Simulation summary

When Li2Si4O9 (Pbcn) is calculated with r2SCAN+rVV10, the E_f is -2.91 eV per atom. When Ta5Nb2Ge4C4 (P2/m) is calculated with DFT (r2SCAN), the E_f is -0.48 eV per atom. When Co2AgO4 (No. 10) is calculated with DFT (r2SCAN), the E_f is -1.01 eV per atom. When NiScP (No. 62) is calculated with DFT (r2SCAN), the E_f is -1.28 eV per atom. When SnTiMg2O6 (No. 146) is calculated with DFT (r2SCAN), the E_f is -2.75 eV per atom. We ran r2SCAN+rVV10 on NaGaSe2 (I4/mcm) and found that its E_f is -1.00 eV per atom. When Rb3KPd2Te2O10 (Pmmn) is calculated with DFT (r2SCAN), the E_f is -1.32 eV per atom. When MgYLaO4 (No. 107) is calculated with HSEsol, the E_f is -3.29 eV per atom. We ran DFT (r2SCAN) on ordered SrSe0.5S0.5 (No. 166) and found that its E_f is -2.42 eV per atom. We ran DFT (r2SCAN) on Sn3Pt2Mg (No. 224) and found that its E_f is -0.65 eV per atom. We ran DFT (r2SCAN) on V27ON26 (P-6m2) (no spin) and found that its E_f is -1.40 eV per atom. When CmB6 (No. 221) is calculated with DFT (r2SCAN), the E_f is -0.48 eV per atom. When RhPt7O15F (No. 146) is calculated with B3LYP, the E_f is -0.55 eV per atom. When Ti3P2SI (No. 156) is calculated with r2SCAN+D4, the E_f is -1.22 eV per atom. When IrPdGa2 (Fm-3m) is calculated with DFT (r2SCAN), the E_f is -0.46 eV per atom. When Ba3O4 (No. 186) is calculated with DFT (r2SCAN), the E_f is -2.40 eV per atom.